Calculated properties

formula & method & remark & result \\
\hline
gas-phase dissociative ionization e⁻ + HfCp2Br2 → HfCp2Br⁺ + Br + 2 e⁻ & PBE0-D3(BJ)//ωB97X-D3(BJ) & not checked against measurements & thermochemical onset at 0 K 9.84 eV \\
gas-phase reaction Ru(CO)4(PH3) → Ru(CO)4 + PH3 & ωB97M(2)//PBE0-D3(BJ) & this method missed its lab check & bond dissociation enthalpy, ΔH_298 131.4 kJ mol⁻¹ \\